Computed values

Calculations on a surface O atom (bonded to 2 Hf, and to Si of the adsorbate; 0.2 Å above the adsorbate-free surface's top heavy atom) beside the adsorbed product of the step SiCl4 → SiCl3* + Cl* on bare monoclinic HfO2(-111) (coverage 0.76 per nm²) with PBEsol ΔSCF on r2SCAN+rVV10 geometries (remark: its lab check passed, but had no case like this; the product may have lower forms) yield a core-level O 1s binding energy (from the vacuum level of the adsorbate-free surface, calibrated to one measured line) of 536.98 eV and a core-level O 1s binding-energy shift (relative to the substrate's own line) of 1.33 eV.